{"formula": "Co", "sg": "Fm-3m, no. 225", "case": "self-supporting film (orientation (111), thickness 0.8 nm), 4 atomic layers thick, [10-1] transport direction, T = 300 K", "xc": "r2SCAN on rescaled PBEsol geometries", "remark": "not checked against measurements; a lower magnetic state may have been missed", "ballistic-limit G/W [G₀/nm]": 13.1, "conductance per unit cross-section in the ballistic limit [×10¹⁵ S/m²]": 1.25, "ballistic conductance per unit area relative to bulk": 0.965, "conductivity normalised by its bulk value at the same constant τ": 0.908, "majority-spin fraction of the ballistic conductance [%]": 46}
{"formula": "gas-phase dissociative electron attachment e⁻ + GeCl3(SMe) → GeCl2(SMe) + Cl⁻", "xc": "B2GP-PLYP-D3(BJ)//ωB97X-D3(BJ)", "remark": "not checked against measurements", "thermodynamic threshold energy at 0 K [eV]": 0.26}
{"formula": "ZnO (P63mc) with F on 1.39% of the O sites (5.9×10²⁰ cm⁻³)", "case": "periodic array of neutral dopants, at the undoped r2SCAN lattice, no spin-orbit coupling", "xc": "DFT (r2SCAN)", "remark": "the same calculation in HSE06 missed its lab check", "free-carrier optical mass for light polarised along c (rigid-band host, equal electron concentration) [mₑ]": 0.385, "Drude effective mass transverse to the c axis of the dopant-free host with the same number of electrons in rigid bands [mₑ]": 0.401}
{"formula": "ZrO2 (polar orthorhombic Pca2₁) doped with Y on 6.25% of the cation sublattice and charge-balanced by vacancies on 1.56% of O sites", "case": "zero pressure, single Zr30Y2O63 SQS realization, uniform (no nucleation or domain walls) switching via Pbcm with through-plane O displacement past the cations", "xc": "r2SCAN+rVV10", "remark": "this method missed its lab check; real films switch at far lower fields", "forward intrinsic coercive field (maximum-slope estimate from the switching path) [MV/cm]": 15.3, "intrinsic switching field from the maximum slope of the energy path, backward [MV/cm]": 14.1}
{"formula": "CH3CH(CH3)NCH2* → CH3CH(CH3)NCH* + H* on Ni(111)", "xc": "r2SCAN+rVV10//rev-vdW-DF2", "remark": "not checked against measurements", "reaction energy at infinite separation of the adsorbed species [eV]": -0.50}
{"formula": "amorphous TiO2 with 4.1 OH per 100 Å² of surface", "case": "reaction O-H* + Hf(NMe2)4 → O-Hf(NMe2)3* + HNMe2 (Hf(NMe2)4 = tetrakis(dimethylamido)hafnium) at a full inhibitor layer of trimethoxy(propyl)silane (bound by Si(nPr)(OMe)3 + H* → SiC5H13O2* + CH4O; 2.0 per nm²), less one molecule per cell,, A = 1.46 nm², P = 10 Pa", "xc": "transition-state theory on HSE06-D3(BJ)//r2SCAN+rVV10", "remark": "not checked against measurements; from a constrained structure, not a true saddle; one patch of a glass that a learned potential made; with estimated vibrations", "log10(net TOF / s⁻¹) at 150 °C, without competing reactions": 3.9, "log10(net TOF / s⁻¹) at 250 °C, without competing reactions": 2.3, "log10(net TOF / s⁻¹) at 350 °C, without competing reactions": 1.0}
{"formula": "an isolated pair of neutral Mo and Xe atoms", "case": "lowest electronic state found, spin-unrestricted", "xc": "scalar-relativistic r2SCAN", "number of spin-up minus spin-down electrons with the atoms 2.4 Å apart": 6, "number of spin-up minus spin-down electrons with the atoms 2.6 Å apart": 6, "number of spin-up minus spin-down electrons with the atoms 2.8 Å apart": 6, "number of spin-up minus spin-down electrons with the atoms 3 Å apart": 6, "number of spin-up minus spin-down electrons with the atoms 3.25 Å apart": 6, "number of spin-up minus spin-down electrons with the atoms 3.5 Å apart": 6}
{"formula": "gaseous silicon tetrafluoride (SiF4)", "case": "Si atom (bonded to 4 F), isolated-molecule calculation", "xc": "r2SCAN ΔSCF on r2SCAN+rVV10 geometries", "vacuum-referenced Si 2p3/2 core-level binding energy calibrated against one experimental peak [eV]": 111.87, "Si 2p3/2 CLS relative to Si coordinated to 4 H in an isolated SiH4 molecule [eV]": 4.77, "initial-state contribution to the Si 2p3/2 core-level shift relative to Si bonded to 4 H in gas-phase SiH4 [eV]": 3.60, "screening term in ΔEB(Si 2p3/2) relative to Si bound to 4 H in SiH4(g) [eV]": 1.17}
{"formula": "a free-standing (111) film of 5 cation layers cut from polar orthorhombic (Pca21) HfO2", "case": "polar axis c, with 1 × (O replaced by N on the positive face and O replaced by F on the negative face) per 45 Å² cell", "xc": "r2SCAN+rVV10", "remark": "not checked against measurements", "mean metal–ligand bond distance ⟨d⟩ in metal layer 1 numbered from the positive polar face [Å]": 2.113, "mean metal–ligand bond distance ⟨d⟩ in metal layer 2 numbered from the positive polar face [Å]": 2.143, "mean metal–ligand bond distance ⟨d⟩ in metal layer 3 numbered from the positive polar face [Å]": 2.130, "mean metal–ligand bond distance ⟨d⟩ in metal layer 4 numbered from the positive polar face [Å]": 2.130, "mean metal–ligand bond distance ⟨d⟩ in metal layer 5 numbered from the positive polar face [Å]": 2.106}
{"formula": "gas-phase electron-impact dissociative ionization RuI2(CO)4 + e⁻ → CO⁺ + RuI2(CO)3 + 2e⁻", "xc": "B2GP-PLYP-D3(BJ)//ωB97X-D3(BJ)", "remark": "not checked against measurements", "thermodynamic threshold energy at 0 K [eV]": 15.41}
{"formula": "fragmentation of an isolated NbO(OH)3 molecule into NbO(OH)2⁻ and OH upon electron attachment", "xc": "ωB97M-V//ωB97X-D3(BJ)", "remark": "not checked against measurements", "thermodynamic threshold energy at 0 K [eV]": 4.10}
{"formula": "monoclinic P21/c ZrO2 doped with 6.25% Ge on the cation sites", "case": "lattice-matched to the polar phase's (001) plane under 0% biaxial strain, own minimum-energy orientation, cation disorder from a single Zr30Ge2O64 SQS", "xc": "r2SCAN+rVV10", "CN_eff(Ge)": 5.6, "average bond length of Ge [Å]": 1.930, "CN_eff(Zr)": 6.6, "average bond length of Zr [Å]": 2.140, "CN_eff(O)": 3.3, "average bond length of O [Å]": 2.123}
{"formula": "amorphous InGaZnO4", "case": "Zn atom (bonded to 4 O; to 3 O without the defect; 2.62 Å from the defect) at an O vacancy (charge +2; the missing O was bonded to 1 Ga and 2 Zn; nearest metals Zn at 1.9 Å, Ga at 2.1 Å, Zn at 2.6 Å, Zn at 2.8 Å and Zn at 3.3 Å)", "xc": "DFT (r2SCAN)", "remark": "not checked against measurements; a learned potential made the glass; without the cell's charged background, about 0.2 eV higher per unit of positive charge; with the core hole its sign may differ", "ΔEB(Zn 1s, initial state) with respect to the pristine-film Zn average [eV]": 0.49, "initial-state ΔBE(Zn 1s) vs. the same atom without the defect [eV]": -0.32}
{"formula": "a-Zr2Al2O7", "case": "reaction Al-O + H2O → Al-OH + H-O of one molecule with one Al-O bond, attack on Al in one AlO5 unit, breaking a representative 2.08 Å bond to O with 2 Al and 2 Zr neighbors at 91°, 94° and 109° to that bond", "xc": "PBE0-D3(BJ) on r2SCAN+rVV10 geometries", "remark": "the same calculation in r2SCAN+rVV10 missed its lab check on reaction energies; a learned potential made the glass; other bonds change too; the search is unsure in glasses with a metal", "ΔrE relative to the infinitely separated molecule and glass, negative if exoergic [eV]": 0.62}
{"formula": "surface reaction Mo(NH3)F(ads) → Mo(NH2)(HF)(ads) on Mo/N-terminated β-Mo2N(001)", "xc": "harmonic transition-state theory on rev-vdW-DF2", "remark": "this method missed its lab check on barriers; probably too high; no saddle, and the path may rise further", "log10 of the forward rate constant in s⁻¹ at 200 °C": -3.8, "log10 of the forward rate constant in s⁻¹ at 300 °C": -0.5, "log10 of the forward rate constant in s⁻¹ at 400 °C": 1.7, "log10(k_rev/s⁻¹) at 300 °C": 7.6}
{"formula": "substitutional N on the O site in amorphous In-Zn-O (In:Zn = 1:1)", "case": "on O site, pre-defect bond distances 1.93 Å to Zn and 2.11/2.13/2.62 Å to In, EC − EF = 0, w.r.t. ½N2 and ½O2", "xc": "hybrid DFT (HSE06)", "remark": "a learned potential made the glass; not checked against measurements, and a related check on crystals missed; a single hole may be bound too weakly; one site in one model", "energy required to form the defect in charge state 0 [eV]": 4.64}